DFT results

| formula | system | functional | remark | core-level Zr 3d binding-energy shift (relative to the same atom without the defect) [eV] |
|---|---|---|---|---|
| orthorhombic Hf0.5Zr0.5O2(100) on amorphous SiO2 | Zr atom (bonded to 1 H at 2.03 Å and 6 O at 2.07 to 2.50 Å; bonded to the added H; 1.4 Å into the orthorhombic Hf0.5Zr0.5O2 from the interface) at an O vacancy with added 2 H (charge +2; 0.7 Å into the amorphous SiO2 from the interface) in a stack | r²SCAN ΔSCF on HSE06 geometries | atoms' shifts narrowly missed their lab check; one small model of the interface; the alloy is an ordered stand-in; includes a wider rearrangement of the stack | 0.45 |